Calculated properties

bare NiSi(010), in the setting Pnma, whose b is the shortest axis, Cl atom (bonded to W) of intact adsorbed WCl5, coverage 0.89 per nm²
functional: r2SCAN ΔSCF on r2SCAN+rVV10 geometries
remark: not checked against measurements; the thin slab distorts; the surface is metastable, as it has a lower form; at best metastable, as a reacted form is lower
initial-state part of the Cl 2p3/2 shift (relative to Cl bonded to H in gaseous HCl, after adding the adsorbate-free surface's work function): -1.03 eV

hydroxylated (0001) slab of wurtzite ZnO (bridging OH: 5.6 nm⁻²), Cl atom (in ClHOSn; bonded to Sn) of the adsorbed product of the step O-SnCl3* + H2O → O-SnCl2(OH)* + HCl (earlier: SnCl4 binds at O-H and loses Cl as HCl), adsorption density 0.92 nm⁻²
functional: r2SCAN ΔSCF on r2SCAN+rVV10 geometries
remark: not checked against measurements; the slab has an unscreened polarization field; the product may have lower forms
initial-state part of the Cl 2p3/2 shift (relative to Cl bonded to Sn in gaseous SnCl4): -2.92 eV

hydroxylated hexagonal La2O3(0001), with 10.0 OH per nm², Cl atom (in Cl2HSi; bonded to Si; accepting an H bond from O; one of 2 alike) of reacted SiHCl3 (split into Cl2HSi (on O) and Cl (on La)), coverage 0.83 per nm²
functional: r2SCAN ΔSCF on r2SCAN+rVV10 geometries
remark: not checked against measurements; one of several forms of this termination; the surface is metastable, as it has a lower form; other products may be lower
initial-state part of the Cl 2p3/2 shift (relative to Cl bonded to Si in gaseous SiHCl3): -1.50 eV

Si0.5Ge0.5(100) with every Si–Ge dimer saturated by OH (on Si) and H (on Ge), adjacent dimers in a row oppositely oriented, Cl atom (bonded to H and 3 F) of intact adsorbed ClF3, adsorption density 0.82 nm⁻²
functional: r2SCAN ΔSCF on r2SCAN+rVV10 geometries
remark: not checked against measurements; one random arrangement of the alloy; at best metastable, as a reacted form is lower
initial-state part of the Cl 2p3/2 shift (relative to Cl bonded to 3 F in gaseous ClF3): -2.24 eV